First-principles data

Formula, Case, Theory, Cell parameter a [Å], Cell length b [Å], Average distance from each atom to its closest neighbor [Å], Vertical height h between the lowest and highest atoms [Å], Shortest Ti–X distance (X in the first shell) [Å], d_max from Ti to its first coordination shell [Å]
SnTiS4, 2D sheet, GGA-PBE, 3.549, 6.300, 2.485, 2.905, 2.454, 2.498